amorphous In-Ga oxide (In:Ga = 1:2), O atom (bonded to 1 In and 2 Ga; 2.75 Å from the defect) at interstitial H (charge -1; as a hydroxyl; nearest metals Ga at 2.4 Å, In at 2.6 Å, Ga at 2.7 Å, Ga at 2.8 Å and Ga at 3.1 Å) by HSE06 on r²SCAN geometries (remark: such values missed their lab check; a learned potential made the glass; metals trap two of the electrons, and in HSE06 such forms are almost never as stable as charge +1; includes a lasting rearrangement of the glass) -> ¹⁷O quadrupolar coupling constant C_Q 5.36 MHz
Pt3Ge2 (space group Cmcm) by RPBE (remark: not checked against measurements; the lattice has imaginary phonons at 295 K in one or more functionals) -> Fermi surface area (both spin channels included) 22.4 Å⁻², average Fermi velocity 6.82 ×10⁵ m/s, Fermi-level DOS per atom 0.390 states/(eV atom)
hydroxylated hexagonal La2O3(0001) with 10.0 × 10¹⁴ OH per cm², band of the bend of OH bonded to Hf and two La (the 4th highest in wavenumber of 4 such; one mode per cell) at the reacting site before the step O-HfCl3* + H2O → O-HfCl2(OH)* + HCl (earlier: HfCl4 binds at O-H and loses Cl as HCl), in-plane cell area of 1.2 nm² by PBEsol (remark: such values missed their lab check in r2SCAN+rVV10; one of several forms of this termination; less sure, as it couples to atoms that were held) -> band position (harmonic approximation) 566 cm⁻¹
bare wurtzite ZnO(10-10), ordered monolayer of the thiol C11H24S (R-SH → RS* + H*, R = undecyl, H* on a surface anion), molecules packed at 4.47 per nm², 3 to a cell by rev-vdW-DF2 (remark: this kind of calculation missed its lab check) -> d_SAM (top uncoated-surface atom to top adsorbate atom, excl. H) 13.1 Å